ωB97M-V/SMD//B3LYP-D4 with no outer waters run on [WO(OH)3(H2O)2] (solvent: water), distorted octahedral, doublet finished: Wiberg bond order from W to oxo = 1.73, lowest Wiberg bond order from W to hydroxide = 0.67, highest Wiberg bond order from W to hydroxide = 0.77, lowest Wiberg bond order from W to water = 0.18, highest Wiberg bond order from W to water = 0.32